Simulation summary

HSE06 run on tetragonal HfTa4Nb5 (101) (#123), 12.9-Å-thick slab finished: WF = 3.69 eV
GGA-PBEsol run on trigonal La2Ir (10-10) (#164), 7.3-Å-thick slab finished: WF = 2.53 eV